Simulation summary

[ωB97M-V/SMD//B3LYP-D4] the aqueous cleavage of the Si-Br bond of SiH(SiH3)2-Br (a cluster model of silicon after a halogen's etch) by HF2⁻, 3 further explicit waters, etchant at 1 mol/L, associative path (remark: this method missed its lab check): Gibbs energy barrier at 25 °C (largest rise from the reactants or any minimum reached first) = 69.1 kJ/mol, log10 of the Eyring rate per bond in s⁻¹ (25 °C, 1 mol/L of etchant) = 0.7, log10 of the second-order Eyring rate constant per bond in L mol⁻¹ s⁻¹ (25 °C, dilute limit) = 4.1
[ωB97X-D3(BJ)] gas-phase reaction HfCpCl3 + B(OH)(OSiH3)2 → Hf(OB(OSiH3)2)CpCl2 + HCl, second reactant: a molecular model of boron's hydroxyl; surface modeled: silica: activation entropy at 298 K and 1 bar (from separated reactants, singlet path) = -194.6 J/(mol K), zero-point contribution to the activation enthalpy (from separated reactants, singlet path) = -11.2 kJ/mol